* the reaction Ru(cymene)(tmm)* → Ru(cyclo[C(CH(CH3)2)CHCHC(CH2)CHCH])(tmm)* + H* on Ru(0001) precovered with 7.5 CO per nm², 1.59 nm² cell, cymene: p-cymene, tmm: trimethylenemethane: harmonic transition-state theory on rev-vdW-DF2 (remark: this method missed its lab check on clean surfaces' barriers; may be too fast, as any rise to the separated fragments isn't counted) log10 of the forward rate constant in s⁻¹ (200 °C) 7.6, log10 of the forward rate constant in s⁻¹ (300 °C) 8.3, log10 of the forward rate constant in s⁻¹ (400 °C) 8.8
* tantalum nitride TaN in P-6m2, interstitial Sn atom: PBEsol on r2SCAN geometries (remark: not checked against measurements; it pushes an atom of N off its site) solution energy (against bulk Sn) 14.71 eV
* wurtzite GaN, defect pair of an interstitial F atom and Ga-site Ca, charge -1, spin 1/2, about C1 symmetry, nucleus: Ga with 4 N at 1.89 to 1.94 Å, 1.89 Å from the atom with the most spin: HSE (remark: the isotropic part lacks core polarization) principal ⁶⁹Ga hyperfine value (smallest in size) -112 MHz, principal ⁶⁹Ga hyperfine value (middle in size) -127 MHz, principal ⁶⁹Ga hyperfine value (largest in size) -129 MHz
* m-ZrO2, defect pair of O-site C and Zr-site Al, charge state +2, 3-fold coordinated O site, C1 symmetry: HSE06 at r2SCAN's lattice mean distance from C to 2 O neighbours (for the defect's C) 1.356 Å, mean distance from Al to 3 O neighbours (for the defect's Al) 1.869 Å